Simulation summary

Q: What does optB88-vdW//rev-vdW-DF2 give for Ti(CH3)Cl3* + SiCl3* -> Ti(CH3)Cl2* + SiCl4* on Si/Ti-terminated Ti5Si3 (0001) (remark: this method puts whole depositions too far uphill; the program warned about an electronic state)?
A: The reaction energy E_rxn, non-interacting separate adsorbates is 0.56 eV.

Task: estimate the DD-PBE0 on HSE06 geometries result for the (B_C–B_Si) defect complex in 3C-SiC in F-43m (3C polytype, charge -1, spin 1/2, about C3v symmetry, nucleus: C with 4 Si at 1.88 to 1.90 Å, 6.09 Å from the atom with the most spin, mean of 3 alike).
Answer: ¹³C Fermi contact term a 6.02 MHz, dipolar part of the ¹³C hyperfine interaction, (A∥ − A_iso)/2 1.26 MHz and net spin within the atom's Voronoi cell 0.011 electrons

Task: estimate the r²SCAN result for ZnSe (F-43m) at a substitutional Li doping level of 3.4×10²⁰ cm⁻³ (Zn-site dopant fraction x = 1.56%) (periodic charge-neutral doping, pristine r2SCAN lattice constants, SOC not included) (remark: not checked against measurements).
Answer: valence band maximum relative to the Fermi level 0.088 eV and EC − EF 1.957 eV

Q: What does GGA-PBEsol give for Ca solute atom at the [001] symmetric tilt Σ5 (310) grain boundary in face-centred cubic Cu (one impurity atom per 0.81 nm²) (remark: only its sign in r2SCAN was checked against measurements)?
A: The solute-induced change in the work of separation per solute atom in the Rice-Wang model, solute staying where cleavage leaves it (negative = embrittling) is -0.64 eV.